Simulation summary

compound; space group; theory; result
CrWI2Cl4; P-1, no. 2; DFT-r2SCAN; magnetisation μ0M in r2SCAN 0.00 T
LiTlO; P3m1, no. 156; DFT-HSE06; calculated least direct gap 2.22 eV
CaAs2O6; P-31m, no. 162; r²SCAN+rVV10; volume 11.4 Å³ per atom
TlMn2CrO6; Cmcm, no. 63; r²SCAN+rVV10; volume 13.9 Å³ per atom
Bi2Ni5O12; C2/m; r²SCAN+rVV10; energy of formation -1.10 eV per atom
GeSb4Se4; P-3m1; HSE06 with spin-orbit coupling; "excess of the least direct gap over the band gap by HSE06 with spin-orbit coupling 0.04 eV; narrowing of HSE06's band gap by spin-orbit coupling -0.20 eV"
YTh2HO5; P3m1, no. 156; DFT-HSE06; calculated least direct gap 5.60 eV
Cs2GeI2Br4; P4/mmm, no. 123; HSE06 with spin-orbit coupling; excess of the least direct gap over the band gap with spin-orbit coupling in HSE06 0.00 eV
NaSc2VSe4; P2/m; r²SCAN+rVV10; net moment 0.25 μB per atom
BaB2Se6; Cmce; DFT-PBE; calculated least direct gap 1.77 eV
LiSbF6 (lithium hexafluoroantimonate); R-3, no. 148; DFT-HSE06; calculated band gap 7.79 eV
Ba2BiAt; R-3m, no. 166; r²SCAN+rVV10; energy of formation -1.49 eV per atom
Ti2SnB; Cmcm; DFT-r2SCAN; net moment 0.00 μB per atom
K2NiPdCl6; Fm-3m; r²SCAN+U+rVV10; "largest atomic moment 1.50 μB; magnetisation 0.00 T"
Li4(PO4)Br; P4/nmm, no. 129; DFT-PBE; energy of formation -2.06 eV per atom
Ta4Ni5Ge5; I-4, no. 82; r²SCAN+rVV10; energy of formation -0.35 eV per atom